Simulation summary

cobalt aluminide (CoAl) [#198] by DFT-r2SCAN (remark: doubtful) → magnetization M 0.31 μ_B/atom
HfTi2V2N5 [#160], lattice parameters set to HfTi2Nb2N5 values by DFT-PBE (remark: doubtful) → magnetization M 0.12 μ_B/atom
Fe4PtNi3 [#12] by DFT-PBE → magnetization M 1.63 μ_B/atom
hexagonal iron telluride, uniaxial strain ε = +0.5% along [0001] by DFT-r2SCAN → magnetization M 1.05 μ_B/atom
Ba5Eu2Pd13 [#164] by PBE+U → magnetization M 0.71 μ_B/atom
NaHMn2O5 [#8] by HSEsol (remark: not the ground state) → magnetization M 0.70 μ_B/atom
HoP [Fm-3m] by DFT-PBEsol (remark: not the ground state) → magnetization M 1.94 μ_B/atom
CrTiCN [Cm], +2.4% biaxial strain in the (001) plane by DFT (LDA) → magnetization M 0.00 μ_B/atom
FePtCo6 [#63] by DFT-PBEsol → magnetization M 1.58 μ_B/atom
Li4Cr3CoO8 [#3] by PBE+U → magnetization M 0.19 μ_B/atom
VPtS2Se2 [#156] by DFT-PBE → magnetization M 0.19 μ_B/atom
CoPd3Ni2 [#38], +3% (001) biaxial strain, out-of-plane dimension fixed by DFT-PBE → magnetization M 0.75 μ_B/atom
Au2Co7Sn3 [P3m1] by DFT-PBE → magnetization M 0.71 μ_B/atom
LiSr3IrO6 [#167] by TPSS → magnetization M 0.18 μ_B/atom
Rb2NaCrF6 [#225] by DFT-PBE → magnetization M 0.30 μ_B/atom
thulium antimonide (TmSb) [#194] by DFT-PBEsol → magnetization M 0.74 μ_B/atom
SnFe3Ge2 [#187], ferromagnetic order by DFT-r2SCAN → magnetization M 1.11 μ_B/atom
vanadium(II) bromide (VBr2) [#164] by LDA+U (remark: not the ground state) → magnetization M 1.00 μ_B/atom
Na2MnCoAs2 [#115], biaxial ε_∥ = -1.6%, (110) plane by DFT-PBEsol (remark: doubtful) → magnetization M 0.23 μ_B/atom
HfCoVSi2 [#119] by DFT-PBE → magnetization M 0.39 μ_B/atom
Mn3FeP8 [#10] by DFT-PBE → magnetization M 0.25 μ_B/atom
L12 FeNi3 by DFT-PBEsol → magnetization M 1.19 μ_B/atom [experiment: saturation moment per atom = 1.2 μB (Cu3Au type, ordered, approximate)]
Cr3Fe3Sn2 [P-6m2], +2% uniaxial strain along [0001] by WC → magnetization M 0.89 μ_B/atom
NiO, sheet, on the lattice of SnO by DFT-PBE → magnetization M 0.56 μ_B/atom
FePtNi6 [#123] by DFT-PBEsol → magnetization M 0.86 μ_B/atom
Mn2Ti2Sb2O11 [#12] by DFT-r2SCAN → magnetization M 0.35 μ_B/atom
Gd2EuO3 [#44], uniaxial strain ε = +1.5% along [100] by DFT-PBE → magnetization M 0.00 μ_B/atom
TaMoCo4Ni2 [Amm2] by DFT-PBE → magnetization M 0.11 μ_B/atom
BaSrFeBiO6 [#216], at 2 gigapascals by DFT-PBEsol (remark: not the ground state) → magnetization M 0.30 μ_B/atom
LaMnPS [#129], at 8 gigapascals by PW91 → magnetization M 0.42 μ_B/atom
Mn2NiS2Se [#156] by DFT-PBEsol (remark: doubtful) → magnetization M 1.23 μ_B/atom
Co3Ge2 [P-6m2], +0.75% uniaxial strain along [0001] by DFT (LDA) → magnetization M 0.29 μ_B/atom